First-principles data

compound; functional; remark; log10 k∞ (s⁻¹), upper bound, 200 °C; log10 k∞ (s⁻¹), upper bound, 300 °C; log10 k∞ (s⁻¹), upper bound, 400 °C
gas-phase reaction BCl2(OiPr) → BCl2 + OiPr; a collision-limit estimate on CCSD(T)//PBE0-D3(BJ); not checked against measurements; -44.3; -33.1; -25.3